Simulation summary

With HSE06 ΔSCF on r2SCAN+rVV10 geometries, we obtain for a surface Si atom (bonded to 3 O, and to 2 O of the adsorbate; 1.4 Å below the adsorbate-free surface's top heavy atom) beside reacted acetylacetone (enol) (split into C5H7O2 (on Si) and H (on O)) on surface of dried amorphous SiO₂, with exposed Si atoms under strain and 1.4 free OH per square nanometre (adsorbate coverage of 0.69 per nm²) (remark: its lab check passed, but had no case like this; one small patch, and a learned potential made the glass; the surface is metastable, as it has a lower form; other products may be lower) a core-level Si 2p3/2 binding energy (from the vacuum level of the adsorbate-free surface, calibrated to one measured line) of 109.41 eV and a core-level Si 2p3/2 binding-energy shift (relative to the substrate's own line) of 0.56 eV.
With HSE06 on r2SCAN geometries, we obtain for the metal atom (of those within 4 Å) whose 1s level changes most at interstitial H (charge +1) in amorphous In-Ga oxide (In:Ga = 2:1) (remark: such values missed their lab check, which had only other elements; a learned potential made the glass; some sites include a lasting rearrangement of the glass) a size of the quadrupole coupling C_Q of ¹¹⁵In (mean over 6 sites where that is In) of 254 MHz, a size of the quadrupole coupling C_Q of ¹¹⁵In (lowest of 6 sites where that is In) of 150 MHz, a size of the quadrupole coupling C_Q of ¹¹⁵In (highest of 6 sites where that is In) of 380 MHz and a scatter (1σ) of the size of the quadrupole coupling C_Q of ¹¹⁵In (over 6 sites where that is In) of 94 MHz.
Calculations on one HF molecule in a-C:H with 36 at.% H (modeled as C₉₆H₅₄) (deepest energy well in a single cell, centered 2.75 Å from the closest atom of the undisturbed matrix, with a closest contact of 2.04 Å between H and C) with r2SCAN+rVV10 (remark: not checked against measurements; the glass is a bond-switching model) yield a solution energy (from the free gas, negative if bound) of -0.60 eV and a zero-point correction to the solution energy of 0.05 eV.
Calculations on polar orthorhombic (Pca21) Hf0.5Zr0.5O2 with Sr on 3.12% of the cation sites and compensating vacancies on 1.56% of the O sites (stress-free, one quasi-random Zr16Hf15SrO63 cell) with r2SCAN+rVV10 yield a mean Bader charge of Sr of 1.59 e, a mean Bader charge of Hf of 2.73 e, a mean Bader charge of Zr of 2.69 e and a mean Bader charge of O of -1.36 e.
Calculations on an O atom (bonded to 2 In and 1 Ga; 2.03 Å from the defect) at an O vacancy (charge 0; the missing O was bonded to 4 In; nearest metals In at 1.9 Å, In at 2.1 Å, In at 2.2 Å, Ga at 3.3 Å and In at 3.6 Å) in non-crystalline In-Ga oxide of metal composition In:Ga = 1:2 with LAK on r2SCAN geometries (remark: such values missed their lab check; a learned potential made the glass) yield a quadrupole coupling C_Q of ¹⁷O of 4.64 MHz.
With r2SCAN, we obtain for LaRuGe3 [I4mm] a lattice constant a of 4.434 Å and a lattice constant c of 10.149 Å.
Calculations on solid Al(C13H35N3Si3)Cl (C13H35N3Si3 has SMILES C[Si](C)(C)[N-]CCN(CC[N-][Si](C)(C)C)[Si](C)(C)C) (P21/c molecular crystal with 4 formula units in the primitive unit cell) with r2SCAN+rVV10//rev-vdW-DF2 (remark: the same calculation in rev-vdW-DF2 missed its lab check on differences between like compounds) yield a static sublimation energy (no vibrations) of 133.2 kJ/mol and a sublimation enthalpy at 298 K (estimated as the static energy minus 2RT) of 128.2 kJ/mol.
Calculations on the Lomer edge dislocation in InAs [F-43m] (Burgers vector 1/2⟨110⟩, line along ⟨110⟩, glide plane (001), core structure: 5/7 ring, dipole array with cores 21 Å apart) with r2SCAN (remark: not checked against measurements; the cell has little or no gap, so it may not be converged; the crystal between the cell's cores is strongly sheared) yield a shortest In-As bond (at the As core) of 2.56 Å, a longest In-As bond (at the As core) of 2.81 Å and a As-As bond length (at the As core) of 2.48 Å.
Calculations on the aqueous oxidation of the Si-Si bond of SiH2(OH)-SiH2PH2 (a cluster model of phosphorus-doped silicon) by peracetic acid (3 further explicit waters, etchant at 1 mol/L, multistep oxidation) with ωB97M-V/C-PCM//B3LYP-D4 (remark: this method missed its lab check) yield a Gibbs energy barrier at 25 °C (largest rise from the reactants or any minimum reached first) of 92.0 kJ/mol and a log10 of the Eyring rate per bond in s⁻¹ (25 °C, 1 mol/L of etchant) of -3.3.
With rev-vdW-DF2, we obtain for the reaction Ru(C6H6)(chd)* → Ru(cyclo[CCHCHCHCHCH])(chd)* + H* on Ru(0001) precovered with 3.8 NH per nm² (1.59 nm² cell, chd: 1,3-cyclohexadiene) (remark: this method missed its lab check on clean surfaces' barriers; any barrier to entering the layer is left out) an energy of the transition state relative to the gas-phase reactant of -0.35 eV.
Calculations on gaseous CF2BrCF2Br (name: 1,2-dibromotetrafluoroethane) with binary-encounter-Bethe (BEB) theory on Hartree-Fock orbitals with an ωB97M-V threshold (remark: not checked against measurements) yield a peak total electron-impact ionization cross section of 13.0 Å² and an electron energy at the peak of the ionization cross section of 90 eV.
Calculations on an O vacancy defect in hexagonal La₂O₃ [P3̄m1, No. 164] (at the O site with 6 La neighbors (average distance 2.73 Å), spin moment 0 μB in the +2 charge state and 1 μB in the +1 charge state, with the +2 charge state in a metastable structure) with HISS (remark: such barriers missed their lab check, and real ones can be far lower) yield a Marcus capture barrier (electron capture at charge +2) of 0.44 eV.